InGaZnO<sub>4</sub> with an amorphous structure, O atom (neighbours Ga at 1.87 Å (which has 4 O), Zn at 1.93 Å (4 O), In at 2.08 Å (5 O); 2.76 Å from the defect) at an O vacancy (charge +2; the missing O was bonded to 2 In and 1 Zn; nearest metals Zn at 2.0 Å, In at 2.1 Å, In at 2.3 Å, Zn at 2.7 Å and Zn at 3.1 Å) | r²SCAN (remark: such values missed their lab check; a learned potential made the glass) | nuclear quadrupole coupling constant C_Q of ¹⁷O: 6.45 MHz | quadrupolar asymmetry parameter η<sub>Q</sub>: 0.52
a-In–Ga–Zn–O with cation ratio In:Ga:Zn = 2:1:1, O atom (bonded to 2 In and 1 Ga at 1.85 to 2.09 Å), pristine, quenched model 7 | r2SCAN with semicore states (remark: such values missed their lab check; a learned potential made the glass) | nuclear quadrupole coupling constant C_Q of ¹⁷O: 4.65 MHz